First-principles data

| Compound | Space group | Case | Method | Remark | Result |
|---|---|---|---|---|---|
| Cu3AsS4 | I-42m, No. 121 | +2% uniaxial strain along [100] | MACE-MPA-0 (machine-learned potential) | without LO-TO splitting | highest phonon wavenumber at q = 0 (without LO–TO splitting) 286 cm-1 |
| BaSrSnO4 | Cmcm, No. 63 | - | HSE | - | calculated direct band gap 4.493 eV |
| AuAg3 | I4/mmm | -3% biaxial strain in the (001) plane | LDA | - | density of states N(E) averaged over approximately E_F ± 0.2 eV 0.261 states/eV per atom; Fermi-surface average of v_F 12.91 10⁵ m/s |
| LuIr | P6_3/mmc, No. 194 | - | GGA-PBEsol | - | stiffness matrix element C13 120.2 GPa; stiffness matrix element C33 237.2 GPa; stiffness matrix element C44 53.60 GPa; isotropic Poisson ratio (VRH) 0.344; longitudinal sound speed in the polycrystalline material 3.597 km s⁻¹; S-wave velocity of the polycrystalline material 1.753 km s⁻¹ |
| Nb2Mo2CN3 | P3m1, No. 156 | - | RPA@r²SCAN | - | formation enthalpy -0.65 eV per atom |
| FeNiP | P-62m, No. 189 | +1.8% shear strain between [11-20] and [0001] | GGA-PBEsol | without LO-TO splitting | highest phonon wavenumber at q = 0 (without LO–TO splitting) 446 cm-1 |
| BNbO4 | F-43m | - | LDA | - | static ε_r 5.3 |
| ScPt2Cd | I-4m2, No. 119 | on the lattice of ScPt2In | GGA-PBEsol | - | density of states N(E) averaged over approximately E_F ± 0.2 eV 0.381 states/eV per atom; Fermi-surface average of v_F 5.477 10⁵ m/s; ħω_p (directional average) 4.548 eV; free-carrier plasma energy in the ab plane 4.618 eV; Drude plasma energy ħω_p along the c axis 4.406 eV; orientationally averaged ρλ figure of merit 14.98 10⁻¹⁶ Ω m² |
| FeIr2Al3 | P4/mmm, No. 123 | - | BEEF-vdW | - | V/N 13.1 A^3/atom |
| TiNbSi4 | P-1 | - | GGA-PBEsol | - | compression modulus 154 GPa |
| MgNi | R-3m | - | MS0 | - | V/N 14.2 A^3/atom |
| TaRhNi4 | F-43m, No. 216 | -1.5% biaxial strain in the (001) plane | r²SCAN | - | V/N 11.7 A^3/atom |
| SrN3Cl | P2_1/m, No. 11 | - | SevenNet-0 (machine-learned potential) | - | Debye temperature from elastic wave velocities 318.6 K |
| HfSc2Ru3 | P4/mmm, No. 123 | - | r²SCAN | - | formation enthalpy -0.71 eV per atom |
| AgAlSiS4 | I-4, No. 82 | - | r²SCAN | without LO-TO splitting | highest phonon wavenumber at q = 0 (without LO–TO splitting) 508 cm-1 |
| ordered Ga0.25Al0.75P0.75As0.25 | Pm, No. 6 | - | GGA-PBEsol | - | formation enthalpy -0.49 eV per atom |